Calculations on columbite NiNb₂O₆ with r2SCAN+U yield a MFP above which phonons contribute half of κL at 300 K from the Boltzmann transport equation with r²SCAN+U of 39.1 nm and a Γ_4ph/Γ_total of heat-carrying phonons at 300 K (r2SCAN+U, BTE) of 3.0 %.
With r2SCAN meta-GGA, we obtain for CuAu-ordered In₀.₅Al₀.₅As in P4̄m2 a shear modulus of 36 GPa and a Young's modulus of elasticity of 91 GPa.
With G0W0 from r2SCAN, we obtain for In2SbTe in P4/mmm a G0W0 electron lifetime at 2 eV of 10.0 fs, a mean free path for inelastic scattering of 2 eV electrons at the G0W0 level of 8.8 nm, a mean free path for inelastic scattering of 5 eV electrons at the G0W0 level of 2.9 nm, a quasihole lifetime at 2 eV from one-shot GW of 6.2 fs and an inelastic scattering length of holes at 2 eV in the G0W0 approximation of 5.1 nm.
With strained cells' levels (r2SCAN, without spin-orbit coupling), we obtain for Cu₂SiTe₃ in Cc a CBM deformation potential E_def of 4.5 eV.